DFT results

## FeIr<sub>3</sub> [Pm-3m, No. 221]
DFT (r2SCAN) results
average formation energy E<sub>f</sub> for a vacancy set: 1.92 eV

## Rb<sub>2</sub>(N<sub>3</sub>)Br [P4/mbm, No. 127]
an optimally tuned hybrid with spin-orbit coupling results
computed band gap: 7.06 eV

## 9R-BaMnO3 [R-3m]
hybrid DFT (HSE06) results
computed smallest direct gap: 3.59 eV
computed E<sub>g</sub> (with SOC): 3.56 eV

## ZrNi2Si2 [I4/mmm], (105) surface, no spin
DFT (r2SCAN) results
WF: 4.10 eV

## (13-41) Cs<sub>6</sub>SeI<sub>4</sub> surface [R-3c, No. 167]
r2SCAN+rVV10 results
surface formation energy: 0.20 J m⁻²

## (10-10) Ti<sub>3</sub>Cr<sub>2</sub>Ge<sub>3</sub> surface [P6<sub>3</sub>/mcm, No. 193], spin-unpolarized
r2SCAN+rVV10 results
WF: 4.98 eV

## W<sub>54</sub>N [P4/mmm, No. 123], spin-unpolarized
DFT (r2SCAN) results
cell volume per atom: 15.8 A^3/atom

## (10-11) GdPt<sub>2</sub>Sn surface [P6<sub>3</sub>/mmc, No. 194]
DFT (r2SCAN) results
WF: 3.31 eV

## (4-3-11) La<sub>3</sub>Pd<sub>4</sub> surface [R-3, No. 148]
DFT (r2SCAN) results
surface formation energy: 0.95 J m⁻²

## (10-14) Zn<sub>2</sub>InSbO<sub>6</sub> surface [R3, No. 146]
DFT (r2SCAN) results
surface formation energy: 1.41 J m⁻²

## Ruddlesden–Popper NaNdTiO<sub>4</sub> [P-42<sub>1</sub>m, No. 113]
DFT (r2SCAN) results
remark: 4f levels left out
computed band gap: 3.06 eV

## YIr4B4 [P42/nmc]
DFT (r2SCAN) results
net magnetization: 0.00 μ_B/atom

## cubic BaSnO<sub>3</sub> [Pm-3m, No. 221], start: r²SCAN
GW (G₀W₀@r2SCAN) results
computed band gap: 2.97 eV
measured: band gap 2.99 eV (cubic perovskite, single crystal, 297 K, indirect, optical transmission)

## (112) Pt<sub>6</sub>ZnIn surface [P4/mmm, No. 123]
DFT (r2SCAN) results
surface formation energy: 1.49 J m⁻²

## InAsO<sub>3</sub> [Pnma, No. 62]
HSE06+D3 results
computed band gap: 3.42 eV

## YTa2N4 [Cmcm], (110) surface
DFT (r2SCAN) results
surface formation energy: 1.71 J m⁻²

## TiGeO<sub>4</sub> [Cmmm, No. 65]
the study of doping limits (r2SCAN, against HSE06's band edges) results
E<sub>C</sub> − E<sub>F</sub> at the n-type doping limit: -0.73 eV
E<sub>pin</sub>(p-type) − E<sub>VBM</sub>: 0.98 eV
lower of the two doping limits, each measured into the gap from its band edge: -0.73 eV

## Fe3CoGa [Cm], (20-1) surface
DFT (r2SCAN) results
surface formation energy: 2.00 J m⁻²

## Rb<sub>2</sub>SiS<sub>3</sub> [C2/m, No. 12]
derived from HSE06, and from the study of self-trapping (r2SCAN, with the carrier's self-interaction removed), with any spin-orbit correction results
computed bandgap with any SOC correction, minus the depth of the hole polaron level: 2.56 eV

## (101) PbNi<sub>2</sub>V<sub>2</sub>O<sub>8</sub> surface [I4<sub>1</sub>cd, No. 110]
r2SCAN+U results
remark: may be polar
surface formation energy: 0.90 J m⁻²

## HfPd5Si [P4/mmm]
DFT (r2SCAN) results
shear modulus G: 70 GPa
Young's modulus of elasticity: 188 GPa

## Mn<sub>2</sub>ScO<sub>4</sub> [Imma, No. 74], neutral vacant O site
DFT (r2SCAN) results
change in net magnetic moment per vacancy: 0.00 μ_B

## (31-1) ordered Sr<sub>0.5</sub>Ca<sub>0.5</sub>N surface [C2/m, No. 12]
DFT (r2SCAN) results
IP: 2.51 eV

## (NO<sub>2</sub>)<sub>2</sub>(S<sub>3</sub>O<sub>10</sub>) [Cc, No. 9], (40-1) slab
r2SCAN+rVV10 results
surface formation energy: 0.23 J m⁻²